Calculated properties

## Hf2N2O (C2/m), (100) surface, 4.4 Å film
PBE0+D3(BJ) results
calculated minimum direct band gap: 3.714 eV